Crystal & Space group & Theory & Result \\
\hline
NaCoNbS$_{3}$ & P2$_{1}$/m & r2SCAN meta-GGA & mean Bader charge (Na) 0.88 e; mean Bader charge (Co) 0.45 e; mean Bader charge (Nb) 1.81 e; mean Bader charge (S) -1.04 e \\
CaLaCu2 & Amm2 & r2SCAN meta-GGA & mean Bader charge (Ca) 1.29 e; mean Bader charge (La) 1.16 e; mean Bader charge (Cu) -1.22 e \\
Ce$_{2}$Hf$_{2}$O$_{5}$S$_{2}$ & I4/mmm & r2SCAN meta-GGA & mean Bader charge (Ce) 2.01 e; mean Bader charge (Hf) 2.68 e; mean Bader charge (O) -1.36 e; mean Bader charge (S) -1.28 e \\
Ba$_{2}$AlSnTe$_{5}$ & Cmc2$_{1}$ & r2SCAN+rVV10 & mean Bader charge (Ba) 1.40 e; mean Bader charge (Al) 1.93 e; mean Bader charge (Sn) 0.79 e; mean Bader charge (Te) -1.10 e \\
Co$_{3}$In$_{4}$ & R$\bar{3}$m & r2SCAN meta-GGA & mean Bader charge (Co) -0.31 e; mean Bader charge (In) 0.23 e \\
Ca2Pd3Ga4 & Fmmm & r2SCAN meta-GGA & mean Bader charge (Ca) 1.38 e; mean Bader charge (Pd) -0.74 e; mean Bader charge (Ga) -0.14 e \\
CaAg$_{5}$Sn$_{2}$ & Immm & r2SCAN meta-GGA & mean Bader charge (Ca) 1.44 e; mean Bader charge (Ag) -0.25 e; mean Bader charge (Sn) -0.08 e \\
Cu$_{7}$Ag & C2/m & r2SCAN meta-GGA & mean Bader charge (Cu) 0.02 e; mean Bader charge (Ag) -0.14 e \\
BaPd3AsP & Cmcm & r2SCAN meta-GGA & mean Bader charge (Ba) 1.38 e; mean Bader charge (Pd) -0.32 e; mean Bader charge (As) -0.32 e; mean Bader charge (P) -0.10 e \\
Y$_{2}$NiRu$_{3}$ & R$\bar{3}$m & r2SCAN meta-GGA & mean Bader charge (Y) 1.59 e; mean Bader charge (Ni) -0.57 e; mean Bader charge (Ru) -0.87 e \\
CaPdZnAl & R3m & r2SCAN meta-GGA & mean Bader charge (Ca) 1.42 e; mean Bader charge (Pd) -2.15 e; mean Bader charge (Zn) -0.55 e; mean Bader charge (Al) 1.28 e \\
C$_{6}$H$_{4}$Cl$_{4}$GaNSTe & P$\bar{1}$ & r2SCAN+rVV10 & mean Bader charge (Cl) -0.62 e \\
Na$_{3}$Pb$_{2}$PaSe$_{6}$ & C2/m & r2SCAN+rVV10 & mean Bader charge (Na) 0.86 e; mean Bader charge (Pb) 0.96 e; mean Bader charge (Pa) 2.17 e; mean Bader charge (Se) -1.11 e \\
Rb₂PdI₂Cl₄ & I4/mmm & r2SCAN+rVV10 & mean Bader charge (Rb) 0.88 e; mean Bader charge (Pd) 0.68 e; mean Bader charge (I) -0.10 e; mean Bader charge (Cl) -0.56 e \\
Mo$_{2}$MnSnN & P4/mmm & r2SCAN meta-GGA & mean Bader charge (Mo) 0.57 e; mean Bader charge (Mn) 0.74 e; mean Bader charge (Sn) -0.26 e; mean Bader charge (N) -1.61 e \\
Mn$_{2}$Pd$_{2}$Au & C2/m & r2SCAN meta-GGA & mean Bader charge (Mn) 0.85 e; mean Bader charge (Pd) -0.51 e; mean Bader charge (Au) -0.70 e \\
FeGaGe & Fddd & r2SCAN meta-GGA & mean Bader charge (Fe) -0.08 e; mean Bader charge (Ga) 0.17 e; mean Bader charge (Ge) -0.08 e \\
LaZn$_{2}$Sn$_{2}$ & Cmcm & r2SCAN meta-GGA & mean Bader charge (La) 1.35 e; mean Bader charge (Zn) -0.10 e; mean Bader charge (Sn) -0.57 e \\
KAgCu$_{2}$Te$_{2}$ & C2/m & r2SCAN+rVV10 & mean Bader charge (K) 0.80 e; mean Bader charge (Ag) 0.08 e; mean Bader charge (Cu) 0.18 e; mean Bader charge (Te) -0.62 e \\
Mn$_{2}$Ru & P6$_{3}$/mmc & r2SCAN meta-GGA & mean Bader charge (Mn) 0.24 e; mean Bader charge (Ru) -0.48 e \\
Sn3As2P & I4/mmm & r2SCAN meta-GGA & mean Bader charge (Sn) 0.80 e; mean Bader charge (As) -0.74 e; mean Bader charge (P) -0.92 e \\
filled skutterudite GdFe$_{4}$P$_{12}$ & - & r2SCAN meta-GGA & mean Bader charge (Gd) 1.71 e; mean Bader charge (Fe) 0.28 e; mean Bader charge (P) -0.23 e \\
Sr$_{2}$Pd$_{4}$InSn & P$\bar{3}$m1 & r2SCAN meta-GGA & mean Bader charge (Sr) 1.42 e; mean Bader charge (Pd) -0.80 e; mean Bader charge (In) 0.25 e; mean Bader charge (Sn) 0.12 e \\
SmCoSb$_{3}$ & Pbcm & r2SCAN meta-GGA & mean Bader charge (Sm) 1.52 e; mean Bader charge (Co) -0.25 e; mean Bader charge (Sb) -0.42 e \\